Simulation summary

crystal & system & functional & remark & core-level Ni 2p3/2 binding-energy shift (relative to the substrate's own line) [eV] \\
\hline
bare, unpassivated NiSi(010) (space group No. 62, Pnma setting, b shortest) & surface Ni atom (bonded to 4 Si, and to C of the adsorbate; level with the adsorbate-free surface's top heavy atom) beside reacted CF2 (split into CF (on Ni and Si) and F (on Si)), adsorption density 0.89 nm⁻² & PBEsol ΔSCF on r2SCAN+rVV10 geometries & its lab check passed, but had no case like this; the thin slab distorts; the surface is metastable, as it has a lower form; other products may be lower & -0.69 \\